Compound	Symmetry	Case	Functional	Result	experiment
AlInZrNb	P4mm, #99	-	PET-OMAD-S (machine-learned potential)	bulk modulus 118 GPa	-
CuPd6	C2/m, #12	-	PBEsol	N(E) within ~0.2 eV of E_F 1.621 states/eV per atom	-
Ni3Sb2	Ibam	+2% biaxial strain in the (001) plane, other dimensions held	r2SCAN	N(E) within ~0.2 eV of E_F 0.454 states/eV per atom; strain energy per atom 9.668 meV atom⁻¹; direction-averaged in-plane stress σ_ip (positive for tension) 4.593 GPa	-
Ni7V	Fm-3m, #225	-	MEAM (force field)	bulk modulus 183 GPa	-
Tl4Ga3InSe8	P3m1, #156	-	HSE06+D3	calculated minimum vertical band gap 0.536 eV	-
Pd3Te8	R-3	at 8 GPa	LDA	N(E) within ~0.4 eV of E_F 0.475 states/eV per atom	-
WMoSe6	P4mm, #99	-	r2SCAN	mean atomic volume 34.8 Å3/atom	-
PbTiO3	Amm2	-	MACE-MPA-0 (machine-learned potential)	ΔE_f -2.46 eV/atom	PbTiO3 (tetragonal, P4mm): formation enthalpy = -1145.2 kJ/mol, or -2.3738 eV/atom (298 K)